Calculated properties

| compound | space group | case | method | remark | result | experiment |
|---|---|---|---|---|---|---|
| ZrHfO₄ (100) | Pmmn | 3.6 Å thick | PBE | - | computed band gap 3.7 eV | - |
| cubic PdS₂ | - | - | r2SCAN | doubtful: it includes the strain energy of another functional's geometry | formation energy -0.3 eV/atom | PdS2 (Pbca): formation enthalpy = -0.281 eV/atom (298 K) |
| Sc₃ThAs₄ | Pm3̄m | - | PBEsol | - | longitudinal speed of sound in a polycrystal 5.159 km/s; transverse speed of sound in a polycrystal 2.947 km/s; elastic Debye temperature 347.0 K | - |
| InAgSe₂ | P4/nmm | - | PBEsol | - | lattice constant a 3.923 Å; lattice constant c 11.37 Å; density 7.223 g/cm³; mean distance to the nearest neighbour 2.731 Å; shortest distance between two atoms 2.681 Å | InAgSe2 (chalcopyrite, I-42d): density = 5.81 g/cm³ (X-ray) |
| KCs₇F₈ | Fm3̄m | - | r2SCAN | - | volume 26 Å³/atom | - |
| AlInScN₃ (112̄0) | P3m1 | 6.2 Å thick | PBE | doubtful: it includes the strain energy of another functional's geometry | surface energy 2.0 J/m2 | - |
| FeCoPt | Imm2 | (100) surface, 6.6 Å film | PBEsol | - | density of states within about 0.2 eV of the Fermi level 1.066 states/eV per atom; spin polarisation near the Fermi level -54.79 %; largest spin moment on one atom 2.983 μB | - |
| orthorhombic ZrSrO₃ (001) | Pnma | 8.6 Å thick | r2SCAN | - | ionization potential 6.0 eV | - |
| 1T-TiSe2 | P-3m1 | Zr substituting for Ti, 1 in 9 | r2SCAN+D3(BJ) | - | lattice constant a 3.566 Å; lattice constant c 6.057 Å; mean distance from the doped site to its 6 nearest neighbours 2.649 Å; change in volume per atom 2.029 % | - |
| Al₃PAs₂ (010) | Imm2 | 12.0 Å thick | LAK | - | ionization potential 5.8 eV | - |
| Sn2Ge5Si5 | Pm | Sb substituting for Si (site 3 of 5), 1 in 10 | PBEsol | - | lattice constant a 7.091 Å; lattice constant b 4.081 Å; lattice constant c 10.00 Å; mean distance from the doped site to its 4 nearest neighbours 2.720 Å; change in volume per atom 2.724 % | - |
| Ga₂NbTi | Pmmm | - | LDA | - | volume 15 Å³/atom | - |
| Ge4S2TeSe | Cm | - | LDA | doubtful: it includes the strain energy of another functional's geometry | energy of mixing from Ge2SSe and Ge2STe in the Pmc21 structure 9.066 meV/atom | - |
| AlGaAsSb | P3m1 | neutral vacant Al site (Va(Al)), -2% biaxial strain in the (0001) plane of the ordered structure, 36-atom supercell, referenced to the pure elements | PBEsol | doubtful: it includes the strain energy of another functional's geometry | formation energy 1.5 eV | - |
| Al₂PAs | P3m1 | neutral vacant P site (Va(P)), 36-atom cell, chemical potentials of the pure elements | PBE+rVV10L | doubtful: it includes the strain energy of another functional's geometry | formation energy 3.9 eV | - |
| PtSn₂S₆ | P3̄m1 | N substitutional on S (N(S)) (site 1 of 3), 1 of 24 replaced | r2SCAN | - | computed widest gap near the Fermi level 0.812 eV; computed gap between filled and empty levels 0.812 eV | - |
| GeBiSbTe₄ | - | two-dimensional (2D) nanosheet | LAK | - | electron affinity 4.2 eV | - |
| NiFe | - | (110) film, about 10 Å thick, with Al for the outermost Fe | PBEsol | - | work function 4.6 eV | - |
| Ga₃AlLi₄C₄ | P4̄3m | - | LDA | - | energy of mixing from LiGaC and LiAlC in the F-43m structure 1.057 meV/atom | - |
| GeSi₄C | P3m1 | - | PET-OMAD-S (machine-learned potential) | - | bulk modulus 101 GPa | - |
| Sn3Se2S4 | P-1 | sheet, 2 layers | HSE06@PBE | - | computed band gap 1.9 eV | - |
| zinc-blende GaAs | F-43m | (110) surface, 16.3 Å film | HSE06@PBE | - | computed band gap 1.3 eV | bulk GaAs (zincblende, F-43m): band gap = 1.4 eV |
| ZnCd₂Te₃ | P3m1 | - | HSE06@PBE | - | computed widest gap near the Fermi level 1.282 eV; computed gap between filled and empty levels 1.282 eV | - |
| ZnCo₄FeO₈ | R3m | - | PBEsol | - | formation energy -1.2 eV/atom | - |